With GLLB-SC, we obtain for monoclinic ordered Hf0.75Ti0.25S2 (space group P2/m) (remark: doubtful) an average electron effective mass of 0.76 m_0. Calculations on a 2D form of Pb3Ge5S3Se5 (on the lattice of Sn3Ge5S3Se5) with optB88-vdW yield an average electron effective mass of 0.54 m_0. With revPBE, we obtain for a 2D form of V2Sn3O8 (+2.4% biaxial strain in its plane) an average electron effective mass of 1.31 m_0. With r²SCAN, we obtain for tetragonal SnTiPb2O6 (space group P4mm) an average electron effective mass of 0.83 m_0. With r²SCAN, we obtain for Al3As2Sb (space group P3m1) an average electron effective mass of 0.34 m_0. Calculations on PbAs2S4 (space group Pnma) (at 2 GPa) with LDA yield an average electron effective mass of 0.24 m_0. Calculations on cubic ZrMg4N4 (space group P-43m) (+1% biaxial strain in the (001) plane) with TPSS yield an average electron effective mass of 0.36 m_0. Calculations on trigonal Mo2SSe2Te (space group P3m1) (+0.75% biaxial strain in the (0001) plane) with LDA (remark: doubtful: the gap is so narrow that the bands may be inverted) yield an average electron effective mass of 0.59 m_0. With PBE, we obtain for rhombohedral lanthanum scandate (space group R-3c) (at 6 GPa) an average electron effective mass of 1.09 m_0. Calculations on Tl2PbSnF6 (space group P4/mmm) with LDA (remark: doubtful) yield an average electron effective mass of 0.52 m_0. With LDA, we obtain for BaGeO3 (space group P63mc) an average electron effective mass of 0.35 m_0. Calculations on tetragonal Na3BrI2 (space group P4/mmm) with LDA yield an average electron effective mass of 0.25 m_0. With PBEsol, we obtain for tetragonal TiZr2HfS8 (space group P-4m2) an average electron effective mass of 0.15 m_0. Calculations on Cs3Sb (space group Fm-3m) (at 2 GPa) with LDA yield an average electron effective mass of 0.35 m_0. With LDA, we obtain for MgZn3O4 (space group Pm) (+3% shear strain between [100] and [001]) an average electron effective mass of 0.20 m_0. With LDA, we obtain for Ga5AlN6 (space group R3) (-2.4% biaxial strain in the (0001) plane, other dimensions held) an average electron effective mass of 0.22 m_0.